DFT results

Crystal & Space group & Theory & Result \\
\hline
rhombohedral rubidium cerium sulfide (Rb$_{4}$Ce$_{3}$S$_{8}$) & R-3m & r2SCAN+rVV10 & closest Ce–S contact distance 2.73 Å; closest Rb–S contact distance 3.11 Å \\
monoclinic Rb$_{4}$P$_{2}$S$_{6}$·6H$_{2}$O & P2$_{1}$/c & r2SCAN meta-GGA & closest H–O contact distance 0.98 Å; closest P–S contact distance 2.03 Å; closest Rb–O contact distance 2.89 Å \\
tetragonal Ba-Pd-Zn-Ga compound Ba$_{2}$Pd$_{4}$ZnGa$_{3}$ & P-4m2 & r2SCAN meta-GGA & closest Pd–Ga contact distance 2.56 Å; closest Pd–Zn contact distance 2.61 Å; closest Ba–Pd contact distance 3.42 Å \\
monoclinic La-Ru-Ga compound La$_{6}$Ru$_{2}$Ga & C2/m & r2SCAN meta-GGA & closest La–Ru contact distance 2.45 Å; closest La–Ga contact distance 3.15 Å \\
orthorhombic Ba-Pt-Ag compound Ba$_{2}$Pt$_{2}$Ag & Immm & r2SCAN meta-GGA & closest Pt–Ag contact distance 2.82 Å; closest Ba–Pt contact distance 3.24 Å \\
rhombohedral lithium indium plutonium bromide (LiIn$_{2}$PuBr$_{6}$) & R-3 & r2SCAN+rVV10 & closest Li–Br contact distance 2.70 Å; closest Pu–Br contact distance 2.86 Å; closest In–Br contact distance 3.31 Å \\
HfRh3Al2 & P4/mmm & r2SCAN meta-GGA & closest Rh–Al contact distance 2.58 Å; closest Hf–Rh contact distance 2.83 Å \\
cesium lithium uranium selenide Cs₂Li₂USe₄ & C2/m & r2SCAN+rVV10 & closest Li–Se contact distance 2.54 Å; closest U–Se contact distance 2.82 Å; closest Cs–Se contact distance 3.64 Å \\